| compound | symmetry | method | remark | formation energy [eV per atom] |
|---|---|---|---|---|
| YNi2Mg3 | P6/mmm, No. 191 | HSE06 | - | -0.14 |
| ScZnBi | I4/mmm, No. 139 | r2SCAN | - | -0.37 |
| Mg2SnHg2S5 | R3m, No. 160 | HSE06 | doubtful: it includes the strain energy of another functional's geometry | -0.66 |
| Al4N3As | Cm, No. 8 | HSE06 | doubtful: it includes the strain energy of another functional's geometry | -0.92 |
| LaAgGa2Al | I-4m2, No. 119 | PET-OMat-S (machine-learned potential) | - | -0.51 |
| Pb2MgSnS4 | R-3m | PET-OMAD-S (machine-learned potential) | - | -0.73 |
| Ba2IrC6 | Fm-3m, No. 225 | SCAN | doubtful: it includes the strain energy of another functional's geometry | 1.57 |
| MoCo3Si4 | R3, No. 146 | GAM | doubtful: it includes the strain energy of another functional's geometry | -0.80 |
| Mn3TeO8 | P2, No. 3 | PBEsol | - | -1.54 |
| YAuAg | I4mm, No. 107 | MACE-MPA-0 (machine-learned potential) | - | -0.62 |
| Nb2Re7 | P-3m1, No. 164 | MACE-MPA-0 (machine-learned potential) | - | 0.09 |
| Si7Ge2Sn5 | R3m, No. 160 | PBEsol | doubtful: it includes the strain energy of another functional's geometry | 0.13 |
| RuCoNi | P3m1, No. 156 | LDA | - | 0.13 |
| NbSn2 | I4/mcm, No. 140 | AM05 | doubtful: it includes the strain energy of another functional's geometry | -0.12 |
| TaZr3SnO10 | R3m, No. 160 | SCAN | doubtful: it includes the strain energy of another functional's geometry | -3.15 |
| Fe2Rh4InGa | P4/mmm, No. 123 | r2SCAN | doubtful: it includes the strain energy of another functional's geometry | -0.46 |